## Ag3Mg2SnS6 (space group C2/m)
r2SCAN meta-GGA results
occupied S 3p band center relative to the Fermi level: -2.69 eV

## Hf4GeC2As (space group P-6m2)
r2SCAN meta-GGA results
occupied C 2p band center relative to the Fermi level: -3.61 eV
number of electrons in occupied 4s states per As atom: 1.5
occupied As 4s band center relative to the Fermi level: -11.33 eV
number of electrons in occupied 4p states per As atom: 3.7
occupied As 4p band center relative to the Fermi level: -3.28 eV